{"compound": "bare Ru(0001)", "system": "reaction [C4H7O]* + Hf(MeCp)2Me(OMe) → Me* + [C4H7O]Hf(MeCp)2(OMe)* (Hf(MeCp)2Me(OMe) = methoxo(methyl)bis(methylcyclopentadienyl)hafnium) at a full inhibitor layer of butanal (bound by butanal → C4H7O* + ½ H2; 3.8 per nm²), less one molecule per cell,, 1.57 nm² cell", "method": "r²SCAN+rVV10", "remark": "an unconfirmed saddle", "Bader charge of the reacting Ru atom at the transition state [e]": 0.24, "Bader charge of the reacting O atom at the transition state [e]": -1.16, "Bader charge of the reacting Hf atom at the transition state [e]": 2.30, "Bader charge of the reacting C atom at the transition state [e]": -0.47}